First-principles data

crystal & system & functional & remark & result \\
\hline
NiSi(010) slab with one B atom substituted at the Ni site 5.0 Å below its Ni/Si-terminated surface & c > a > b cell setting & RPBE on rescaled rev-vdW-DF2 geometries & the same calculation in rev-vdW-DF2 missed its lab check on pure metals & B_Ni defect formation energy with chemical potentials from gas-phase BH$_3$ minus 3/2 H$_2$ for B and the ferromagnetic elemental solid for Ni 2.00 eV \\
Si(001)–SiO$_2$ interface model 2 & O atom (bonded to 2 Si at 1.62 to 1.64 Å with an angle of 139°; 3.2 Å from the defect's centre; 1.6 Å into the amorphous SiO2 from the interface) at a Si dangling bond (backed by three Si, a centre of the Pb family) (charge -1; 1.2 Å into the Si from the interface) in a stack & PBEsol ΔSCF on HSE06 geometries & atoms' shifts narrowly missed their lab check; one small model of the interface & O 1s chemical shift from the average binding energy in the bulk-like region of the amorphous SiO$_2$ in the absence of the defect -1.32 eV; O 1s core-level shift in the initial-state approximation, relative to the average for atoms inside the amorphous SiO$_2$ in the absence of the defect -0.38 eV; final-state shift ΔE$_{FS}$(O 1s) vs. the mean line inside a-SiO$_2$ without the defect -0.94 eV \\
CH$_3$OH(ads) → CH$_3$O(ads) + H(ads) on the Ir(111) surface & - & RPBE//rev-vdW-DF2 & - & activation energy from the adsorbed reactant 0.81 eV; energy of the activated complex relative to the reactant in the gas phase 0.77 eV \\
abstraction SiH$_3$N(CH$_3$)$_2$(g) + OH(g) → SiH$_2$N(CH$_3$)$_2$(g) + H$_2$O(g) & - & ωB97X-D3(BJ) & - & Si–H bond distance (reacting bond, first reactant) 1.49 Å; Mayer's bond order for the reacting silicon-hydrogen bond in the first-listed reactant 0.95; net charge on the Si atom in reactant 1 by Hirshfeld partitioning 0.34 e \\
clean TiN (100) facet & reaction [C6H6N]* + MoOF4 → F* + [C6H6N]MoOF3* at a full inhibitor layer of aniline (bound by aniline → C6H6N* + ½ H2; 4.5 per nm²), 1.78 nm² surface unit cell & rev-vdW-DF2//r2SCAN+rVV10 & not checked against measurements; from a constrained structure, not a true saddle; the top may be a constrained point on the way into the layer & saddle-point energy relative to the isolated reactants 0.95 eV \\
one excess Zn atom in hydrogenated a-SiCN at 39 at.% H & 0 charge state, average over supercells & DFT-r2SCAN & the glass is a bond-switching model & Q$_{Bader}$(Zn) at the initial minimum of the migration path 0.81 e; total spin magnetic moment at the initial NEB endpoint 0 μ_B; d$_{min}$(Zn–X), X = any atom, migration initial state 1.67 Å; E$_{strain}$ of the glass (initial state of migration) 4.24 eV \\
gas-phase reaction MoI3 + NH3 → MoI2(NH2) + HI & - & CCSD(T)//PBE0-D3(BJ) & not checked against measurements & enthalpy change of the reaction at 298 K 52.1 kJ/mol \\
the reaction cyclo[CH2CH2CH2CH2CH]* → cyclo[CH2CH2CH2CHCH]* + H* on Ru(0001) & - & harmonic transition-state theory on rev-vdW-DF2 & this method missed its lab check on barriers & log10 of the forward rate coefficient in s⁻¹ at 200 °C 12.9; log10 of the forward rate coefficient in s⁻¹ at 300 °C 13.0; log10 of the forward rate coefficient in s⁻¹ at 400 °C 13.0; log10 k$_b$ (s⁻¹ per site, unit coverages) at 300 °C 7.1 \\
amorphous In-Ga-Zn-O (In:Ga:Zn = 1:2:1) & defect-free, melt-quenched sample 1 & r2SCAN ΔSCF & such values missed their lab check; a learned potential made the glass & change in the site-averaged binding-energy spacing ΔE$_B$(O 1s − In 3d) on going from crystalline In$_2$O$_3$ to the sample 0.20 eV; avg. O 1s − Ga 2p BE separation shift (sample minus β-Ga$_2$O$_3$ crystal) -0.20 eV; change in the site-averaged binding-energy spacing ΔE$_B$(O 1s − Zn 2p) on going from crystalline ZnO to the sample -0.23 eV \\
abstraction TaBr$_5$(g) + CH$_3$(g) → TaBr$_4$(g) + CH$_3$Br(g) & - & ωB97M-V//ωB97X-D3(BJ) & this method missed its lab check on activation energies; strong spin-orbit coupling is left out & Δ‡H at 298 K (doublet PES, referenced to separated reactants) 25.7 kJ/mol \\
copper substituted for silicon at the coincidence interface between silicon-terminated CoSi$_2$(111) and tantalum-terminated WC-structured TaN(0001) & substitutional at the Si site under greatest compression, 0.86 nm² per solute, 7:12 supercell matching, rotation 10.9°, in-plane strain in TaN of -2.2% and -2.2% & DFT-r2SCAN & not checked against measurements; an idealized interface, with no sites tried inside the TaN & energy change on moving the solute from a substitutional site in bulk CoSi$_2$ to the segregation site -0.33 eV \\
hydroxylated α-Al2O3(0001), with 15.3 bridging OH per nm² & band of the O-H stretch of hydrogen-bonded OH bonded to two Al and Hf (2 modes per cell) at the reacting site after the step O-H* + Hf(MeCp)2Me(OMe) → O-Hf(MeCp)2(OMe)* + CH4, 1.4 nm² cell & r2SCAN+rVV10 & not checked against measurements; the product may have lower forms & IR band intensity per simulation cell (electric field along the surface normal) 0.4 km/mol \\